Computed values

crystal	case	functional	remark	electronic energy of the transition state for step 2 of 2 with respect to the separated reactants, triplet pathway [kJ/mol]
gas-phase ligand exchange Ni(Me-amd)2 + BH3 → NiH(Me-amd) + BH2N(C(CH3)(NCH3))(CH3)	Me-amd: N,N'-dimethylacetamidinate	r2SCAN-D4 on a saddle from the learned potential OrbMol-v2	not checked against measurements; DFT didn't confirm this saddle	-56.7